First-principles data

compound, system, theory, remark, result
a-InGaO (In:Ga = 3:1), "O atom (neighbours In at 2.04 Å (which has 5 O), In at 2.13 Å (6 O), In at 2.14 Å (6 O), Ga at 2.34 Å (4 O); 2.54 Å from the defect) at an O vacancy holding two H (charge 0; as two H on metals; the missing O was bonded to 1 In and 2 Ga; nearest metals Ga at 1.9 Å, Ga at 2.0 Å, In at 2.3 Å, In at 3.2 Å and Ga at 3.2 Å)", HSE06 ΔSCF on r2SCAN geometries, not checked against measurements; a learned potential made the glass, core-level O 1s binding-energy shift (relative to its element's mean in the defect-free film) -0.13 eV
orthorhombic Hf0.5Zr0.5O2 between W(001) electrodes with 6.0 more O per nm², O atom (bonded to 2 Zr at 2.02 to 2.04 Å and 1 W at 2.17 Å; 2.7 Å from the defect's centre; 2.1 Å into the orthorhombic Hf0.5Zr0.5O2 from the electrode's outer plane that the polarization points towards) at Cl on O's site (1.5 Å into the orthorhombic Hf0.5Zr0.5O2 from the electrode's outer plane that the polarization points towards) in a stack, PBEsol ΔSCF on r2SCAN geometries, "atoms' shifts narrowly missed their lab check; one small model of the interface; the stack has a lower, rebuilt form; includes a wider rearrangement of the stack", core-level O 1s binding-energy shift (relative to the same atom without the defect) 0.35 eV; initial-state part of the O 1s shift (relative to the same atom without the defect) 0.20 eV; final-state (screening) part of the O 1s shift (relative to the same atom without the defect) 0.15 eV